Compound & Space group & Functional & Formation energy [eV/atom] \\
\hline
trigonal Sn₆GeSi₅ & #156 & vdW-DF3-opt2 & 0.16 \\